Calculations on La3PS2 (space group Immm) with r²SCAN, for the best-conducting or the mean polarisation yield an energy ħω_pl of the lowest plasma resonance (highest-conductivity or mean polarisation) of 1.78 eV.

With PBEsol, for the best-conducting or the mean polarisation, we obtain for LiZrSe2 (space group I4_1/amd) (wavelength: 555, thickness: 200) an energy ħω_pl of the lowest plasma resonance (highest-conductivity or mean polarisation) of 1.48 eV.